Hf1 Se3 Tl2 (No. 11), free-standing 2D crystal, thickness 1 layer | r²SCAN+rVV10 | ionization energy: 4.25 eV
Ge1 Rh4 Ti1 Zn2 (No. 123), neutral zinc vacancy (site 1 of 2), 32-atom cell, μi = μi(pure element) | r²SCAN | formation energy: 0.71 eV
Cu2 In1 Pd1 (No. 123), neutral palladium-on-indium antisite defect, periodic cell with 32 atoms | HSE06 | density of states within about 0.4 eV of the Fermi energy: 0.268 states/eV per atom
Ag1 Ba4 Rh2 (No. 122), platinum substitutional on silver, 1 in every 4 substituted | r²SCAN+D3(BJ)+SOC | density of states within about 0.4 eV of the Fermi energy: 0.447 states/eV per atom
Pb4CdS5 (Immm) | PET-MAD-S 1.6 (machine-learned potential) | bulk modulus B: 58 GPa
ZrNi2Cu (I4/mmm), neutral Zr vacancy, 32-atom cell, from the pure elements | HSE06 (remark: doubtful: it includes the strain energy of another functional's geometry) | formation energy: 3.63 eV
Hf3RuPd2, (110) film, about 9 Å thick | PBEsol | unit-cell parameter a: 4.513 angstrom | b lattice parameter: 10.20 angstrom | mean distance to the closest neighbouring atom: 2.708 angstrom | vertical distance between the top and bottom atoms: 6.975 angstrom
Fe4Co4PtNi (Amm2), (010) surface, 5.4 Å film | BLYP (remark: doubtful: it includes the strain energy of another functional's geometry) | γ_surf: 1.95 J m⁻²
ZrTa2N (P4/nmm), (100) surface, 4.9 Å film | HSE06 | density of states within about 0.2 eV of the Fermi energy: 0.493 states/eV per atom
(100)-oriented Hg4 Mg1 S1 Te4 surface (No. 119), slab thickness = 9.1 Å | PET-OMAD-S (machine-learned potential) | γ_surf: 0.18 J m⁻²
(11-20)-oriented Ca1 O6 Sn1 Te1 surface (No. 149), slab thickness = 10.6 Å | PBEsol | CBM depth below vacuum: 5.48 eV
In1 S6 Ti3 (No. 164) | r²SCAN | density of states within about 0.4 eV of the Fermi energy: 0.388 states/eV per atom
Ir1 La1 Zn1 (No. 187) | HSE06 | density of states within about 0.2 eV of the Fermi energy: 0.425 states/eV per atom | Fermi-surface average of vF: 4.679 10⁵ m/s
(10-10)-oriented Ca2 Cu4 Ge1 Si1 surface (No. 164), slab thickness = 3.5 Å | PBEsol+D3 (remark: doubtful) | E_vac − EF: 3.54 eV
NiC4N2H8O4 (No. 12), free-standing 2D crystal, thickness 1 layer | HSE06 | CBM depth below vacuum: 2.34 eV
Al2 Ni2 Pt1 Ru1, (110)-oriented slab, ≈8 Å thick, Al → Ge substitution at the outermost Al sites | PBEsol | E_vac − EF: 4.96 eV
Br2 I1 K1 (No. 166) | SevenNet-0 (machine-learned potential) (remark: without LO-TO splitting) | highest Γ-point phonon frequency: 158 cm⁻¹
(100)-oriented Cu1 Li5 O4 surface (No. 12), slab thickness = 6.7 Å | HSE06 | CBM depth below vacuum: 4.15 eV
FeSi-type RuSi, tungsten substitutional on ruthenium, 1 in every 16 substituted | LAK (remark: doubtful) | total spin moment per cell: 1.985 μB | maximum local spin moment: 0.807 μB
(010)-oriented Bi1 Na2 Rb1 surface (No. 59), slab thickness = 10.8 Å | OFR2 | CBM depth below vacuum: 2.44 eV
TiTaW2 (Imm2), (010) surface, 4.5 Å film | r²SCAN+rVV10 | E_vac − EF: 4.67 eV
(11-20)-oriented Ag2 Ba1 surface (No. 191), slab thickness = 9.6 Å | r²SCAN (remark: doubtful) | density of states within about 0.2 eV of the Fermi energy: 0.446 states/eV per atom
Zn8S5Te3 (P3m1), Hg substituting for Zn (site 6 of 8), 1 in 32 | HSE06 | unit-cell parameter a: 4.042 angstrom | c-axis length: 26.45 angstrom | mean dopant-site bond length (CN = 4): 2.561 angstrom | relative change in mean atomic volume: 0.781 %
RbTbS2 (R-3m) | r²SCAN | magnetization M: 1.50 μB per atom
(10-10)-oriented Ag2 Ir1 Y3 surface (No. 164), slab thickness = 17.1 Å | vdW-DF3-opt2 (remark: doubtful: it includes the strain energy of another functional's geometry) | γ_surf: 1.25 J m⁻²
Br4 Cs1 S1 Ta1 (No. 5) | SCAN+rVV10 | average electron effective mass: 1.38 m₀
(11-20)-oriented C4 Ta2 W1 Zr1 surface (No. 160), slab thickness = 6.3 Å | optB88-vdW (remark: doubtful: it includes the strain energy of another functional's geometry) | γ_surf: 3.27 J m⁻²
(110)-oriented Ni6 Sc2 Si1 surface (No. 12), slab thickness = 8.6 Å | PBEsol | density of states within about 0.2 eV of the Fermi energy: 0.708 states/eV per atom
As1 Sb2 Se2 (No. 12) | HSE06+D3(BJ) | computed widest gap in the density of states around EF: 0.317 eV | computed energy gap between occupied and unoccupied states: 0.317 eV
ZnSnBi2 (I-42d), (110) surface, 4.6 Å film | HSE12s | ionization energy: 4.77 eV
Bi1 Br6 In1 Tl2 (No. 146), neutral bromine self-interstitial, 30-atom cell, μi = μi(pure element) | BEEF-vdW (remark: doubtful: it includes the strain energy of another functional's geometry) | formation energy: -0.44 eV
(110)-oriented L21 TaCo2Al surface, slab thickness = 8.3 Å | HSE06 (remark: doubtful) | E_vac − EF: 4.78 eV